Computed values

When a single Cu adatom at a B step (with a triangular microfacet), with Ta in every second site of its edge, of Cu(111) is calculated with r²SCAN+rVV10 (remark: the adatom is metastable, as it's lower once it enters or rearranges the surface; the added element's arrangement is assumed), the distance to the nearest Cu atom at the step's foot is 2.38 angstrom, the AIM atomic charge at the step's foot is -0.15 e and the size of the Hirshfeld local spin moment at the step foot is 0.00 μB.